{"compound": "TiSi2", "space_group": "Cmcm", "system": "He trapped at a vacancy of Ti", "method": "PBEsol on rescaled r2SCAN geometries", "remark": "not checked against measurements", "common logarithm of the vacancy content per matrix atom that puts half of the He in He–vacancy complexes at 100 °C": -38.6, "common logarithm of the vacancy content per matrix atom that puts half of the He in He–vacancy complexes at 400 °C": -21.8, "common logarithm of the vacancy content per matrix atom that puts half of the He in He–vacancy complexes at 800 °C": -14.0}
{"compound": "Al", "space_group": "Fm-3m, #225", "system": "He bound to a monovacancy", "method": "PBEsol on rescaled r2SCAN geometries", "remark": "not checked against measurements", "common logarithm of the vacancy content per matrix atom that puts half of the He in He–vacancy complexes at 100 °C": -32.6, "common logarithm of the vacancy content per matrix atom that puts half of the He in He–vacancy complexes at 400 °C": -18.1, "common logarithm of the vacancy content per matrix atom that puts half of the He in He–vacancy complexes at 800 °C": -11.2}
{"compound": "Ta2N", "space_group": "P-31m, #162", "system": "V_Ta–He complex", "method": "r2SCAN+rVV10 on rescaled r2SCAN geometries", "remark": "not checked against measurements", "common logarithm of the vacancy content per matrix atom that puts half of the He in He–vacancy complexes at 100 °C": -50.8, "common logarithm of the vacancy content per matrix atom that puts half of the He in He–vacancy complexes at 400 °C": -28.2, "common logarithm of the vacancy content per matrix atom that puts half of the He in He–vacancy complexes at 800 °C": -17.7}